formula; symmetry; case; method; theoretical band gap [eV]
NaTlZn2Br6; Pmm2, #25; at 5 GPa; HSE06@PBE; 3.16